First-principles data

## Hf(NEtMe)4 adsorbed on bare α-quartz SiO2(0001), closed by siloxane bridges, adsorbed as the whole molecule, 0.70 per square nanometre
HSE06-D3//r2SCAN+rVV10 results
remark: not checked against measurements
electronic adsorption energy ΔE_ads, exothermic negative: -0.93 eV